Task: estimate the PBE result for TaRu3 (Pm-3m).
Answer: bulk modulus 286 GPa

Q: What does PET-MAD-S 1.6 (machine-learned potential) give for Al7 N4 P3 (R3m, No. 160)?
A: The bulk modulus is 131 GPa.

Q: What does SevenNet-0 (machine-learned potential) give for Ca1 F2 O2 Ti1 (R3m, No. 160)?
A: The bulk modulus is 126 GPa.

Q: What does MACE-MPA-0 (machine-learned potential) give for Au1 O2 (I4₁/amd, No. 141)?
A: The bulk modulus is 108 GPa.

Q: What does PBE give for bct Sn (I4/mmm, No. 139)?
A: The bulk modulus is 46 GPa.
In the lab, it shows a bulk modulus of 56.65 GPa (body-centered tetragonal, high-pressure phase, extrapolated to zero pressure, diamond anvil XRD).

Q: What does r²SCAN give for gamma-Ge3N4 (Fd-3m)?
A: The bulk modulus is 247 GPa.
Measurements on it find a bulk modulus of 296 GPa (γ).

Q: What does PBE give for Ga1 O3 Y1 (P6₃/mmc, No. 194)?
A: The bulk modulus is 160 GPa.

Q: What does PET-OMAD-S (machine-learned potential) give for RhPt2Te6 (C2/m)?
A: The bulk modulus is 63 GPa.

Task: estimate the SevenNet-l3i5 (machine-learned potential) result for La1 Mg7 (P4/mmm, No. 123).
Answer: bulk modulus 35 GPa

Task: estimate the SevenNet-0+D3(BJ) (machine-learned potential) result for Sb2 Sc2 Se1 Te5 (R3m, No. 160).
Answer: bulk modulus 42 GPa

Q: What does PW91 give for Au5 Sb1 (R32, No. 155)?
A: The bulk modulus is 136 GPa.

Q: What does PET-OMat-S (machine-learned potential) give for MnPtF6 (R-3) (remark: not the ground state)?
A: The bulk modulus is 22 GPa.